rev-vdW-DF2 predicts that adsorbed Ni(cyclo[C(CHCH3)CHCHCHCH]) on an NiAl(100) surface with an Al top layer has a closest Ni(ads)–Al(surf) contact of 2.31 angstrom, a shortest bond between an Ni atom of the adsorbate and an Ni atom of the surface of 2.64 angstrom, a closest C(ads)–Al(surf) contact of 2.10 angstrom, a maximum C–C bond distance in the adsorbate of 1.54 angstrom and a longest Ni-C bond length in the adsorbate of 2.29 angstrom.